Simulation summary

## Nd₂ThPN₅ (I4/mcm)
r²SCAN shifted to the HSE06 gap results
remark: 4f levels left out
theoretical absorption onset relative to the band gap: 0.21 eV
direct optical absorption onset E_onset at 10 μm⁻¹: 3.27 eV
direct absorption coefficient at 589 nm: 0.00 per μm
ideal solar cell efficiency for a 0.5 μm thick absorber with direct absorption only: 12.1 %

## Y₄MgSe₇ (Cm)
r²SCAN+rVV10 shifted to the HSE06 gap results
theoretical absorption onset relative to the band gap: 1.00 eV
direct optical absorption onset E_onset at 10 μm⁻¹: 3.32 eV
direct absorption coefficient at 589 nm: 0.55 per μm
ideal solar cell efficiency for a 0.5 μm thick absorber with direct absorption only: 11.1 %

## Tl₂Sc₂SnSe₆ (C2/m)
r²SCAN+rVV10 shifted to the HSE06 gap results
theoretical absorption onset relative to the band gap: 0.76 eV
direct optical absorption onset E_onset at 10 μm⁻¹: 1.99 eV
direct absorption coefficient at 589 nm: 11 per μm
ideal solar cell efficiency for a 0.5 μm thick absorber with direct absorption only: 11.8 %

## AgAsP₂Se₆ (R3̄)
r²SCAN+rVV10 shifted to the HSE06 gap results
theoretical absorption onset relative to the band gap: 0.08 eV
direct optical absorption onset E_onset at 10 μm⁻¹: 2.18 eV
direct absorption coefficient at 589 nm: 5.1 per μm
ideal solar cell efficiency for a 0.5 μm thick absorber with direct absorption only: 22.9 %

## Cs₆Po₂Se (Immm)
r²SCAN+rVV10 shifted to the HSE06 gap results
theoretical absorption onset relative to the band gap: 0.46 eV
direct optical absorption onset E_onset at 10 μm⁻¹: 3.22 eV
direct absorption coefficient at 589 nm: 0.00 per μm
ideal solar cell efficiency for a 0.5 μm thick absorber with direct absorption only: 8.4 %

## LaBi₂O₄I (P4/mmm)
r²SCAN shifted to the HSE06 gap with spin–orbit coupling results
theoretical absorption onset relative to the band gap: 0.26 eV
direct optical absorption onset E_onset at 10 μm⁻¹: 2.93 eV
direct absorption coefficient at 589 nm: 2.8 per μm
ideal solar cell efficiency for a 0.5 μm thick absorber with direct absorption only: 20.9 %

## Ag₃VSe₂S₂ (Cmm2)
r²SCAN+rVV10 shifted to the HSE06 gap results
theoretical absorption onset relative to the band gap: 0.46 eV
direct optical absorption onset E_onset at 10 μm⁻¹: 2.31 eV
direct absorption coefficient at 589 nm: 2.7 per μm
ideal solar cell efficiency for a 0.5 μm thick absorber with direct absorption only: 16.3 %

## Tl₂VTe₃O₁₂ (R3̄m)
r²SCAN shifted to the HSE06 gap results
theoretical absorption onset relative to the band gap: 0.15 eV
direct optical absorption onset E_onset at 10 μm⁻¹: 3.24 eV
direct absorption coefficient at 589 nm: 0.00 per μm
ideal solar cell efficiency for a 0.5 μm thick absorber with direct absorption only: 7.5 %

## AcTeBr (Pnma)
r²SCAN+rVV10 shifted to the HSE06 gap results
theoretical absorption onset relative to the band gap: 0.83 eV
direct optical absorption onset E_onset at 10 μm⁻¹: 3.54 eV
direct absorption coefficient at 589 nm: 0.083 per μm
ideal solar cell efficiency for a 0.5 μm thick absorber with direct absorption only: 9.0 %

## Li₂Mn₃RhO₈ (C2/m)
r²SCAN+U shifted to the HSE06 gap results
theoretical absorption onset relative to the band gap: 0.76 eV
direct optical absorption onset E_onset at 10 μm⁻¹: 3.21 eV
direct absorption coefficient at 589 nm: 0.00 per μm
ideal solar cell efficiency for a 0.5 μm thick absorber with direct absorption only: 8.7 %

## Zn₂InRuO₆ (C2/c)
r²SCAN shifted to the HSE06 gap results
theoretical absorption onset relative to the band gap: 0.05 eV
direct optical absorption onset E_onset at 10 μm⁻¹: 2.85 eV
direct absorption coefficient at 589 nm: 0.00 per μm
ideal solar cell efficiency for a 0.5 μm thick absorber with direct absorption only: 13.1 %

## Na₃CePr₂S₆ (C2/m)
r²SCAN+rVV10 shifted to the HSE06 gap results
remark: 4f levels left out
theoretical absorption onset relative to the band gap: 0.23 eV
direct optical absorption onset E_onset at 10 μm⁻¹: 5.27 eV
direct absorption coefficient at 589 nm: 0.00 per μm
ideal solar cell efficiency for a 0.5 μm thick absorber with direct absorption only: 4.7 %